Calculated properties

the RPA on a reaction (on r2SCAN's orbitals) run on chalcopyrite-type ZnSiP2 finished: ΔE_rxn (RPA) for loss of Zn(s) = 1.11 eV per Zn atom
the RPA on a reaction (on r2SCAN's orbitals) run on CsCl-type RhZn finished: ΔE_rxn (RPA) for loss of Zn(s) = 0.84 eV per Zn atom